Simulation summary

We ran DFT-r2SCAN on the Y-Nb-Ir-Ga compound Y₂NbIr₄Ga₃ (P-4m2, No. 115) and found that its volume is 18.4 Å³/atom.